RbIn2TaCl8 in P2/m was studied in r2SCAN+rVV10, where its closest Ta–Cl contact distance equals 2.33 Å, its closest In–Cl contact distance equals 2.81 Å and its closest Rb–Cl contact distance equals 3.32 Å.
Within DFT (r2SCAN), Ca2Mn2C3 in C2/m is found to have a magnetization M of 0.00 μB per atom.
Within DFT (r2SCAN), IrW2B2 in Immm, no. 71 is found to have a plasma energy ħω_p of 4.75 eV, a √⟨v_F²⟩ of 5.19 ×10⁵ m/s, a ρ0λ product of 12.1 ×10⁻¹⁶ Ω m², a ħω_p,min of 3.83 eV, a largest principal value of ωp of 5.83 eV and a ρλ product along the best axis of 8.06 ×10⁻¹⁶ Ω m².
W3Mo in R-3m was studied in DFT (r2SCAN), where its density of electronic states at εF equals 0.42 per eV per atom.
YCmO4 in R-3m, no. 166 was studied in DFT (r2SCAN), where its small-sphere absorption in water over the 400–700 nm range equals 20 μm²/μm³ and its small-sphere absorption in water over the 700–1350 nm range equals 13 μm²/μm³.
Within r2SCAN+rVV10, Ta2CoS5 in Cmcm, no. 63 is found to have a Co-projected spin moment magnitude from a calculation with spin-orbit coupling of 1.37 Bohr magnetons.
Within DFT (r2SCAN), CrCeOSe2 in C2/m, no. 12 is found to have a Ce atomic magnetic moment μ(Ce) of 0.87 Bohr magnetons.
Within DFT (r2SCAN), Sr2IrInN in P4/mmm is found to have a closest Ir–N contact distance of 1.89 Å, a closest Sr–N contact distance of 2.79 Å and a closest Sr–In contact distance of 3.37 Å.
AgBaTe2S4 in I-42m, no. 121 was studied in r2SCAN+rVV10, where its small-sphere absorption in water over the 400–700 nm range equals 24 μm²/μm³ and its small-sphere absorption in water over the 700–1350 nm range equals 8.1 μm²/μm³.
Cs5V2Cl12 in P-1 was studied in r2SCAN+U+rVV10, where its plasma energy ħω_p equals 0.18 eV, its √⟨v_F²⟩ equals 0.41 ×10⁵ m/s, its ρ0λ product equals 709 ×10⁻¹⁶ Ω m², its ħω_p,min equals 0.03 eV, its largest principal value of ωp equals 0.29 eV and its ρλ product along the best axis equals 300 ×10⁻¹⁶ Ω m².
ZnTm in Pm-3m, no. 221 was studied in DFT (r2SCAN), where its real permittivity ε′ at 633 nm equals 2.0 and its imaginary part of the relative permittivity at 633 nm equals 18.
Within r2SCAN+rVV10, RbH2SI in Pmma, no. 51 is found to have an I-site Vzz of -3.19 ×10²¹ V/m², a quadrupole asymmetry parameter for iodine of 0.85, an absolute value of the nuclear quadrupole coupling constant of iodine of 53.1 MHz and a highest zero-field quadrupole resonance frequency of the I nuclei of 14.4 MHz.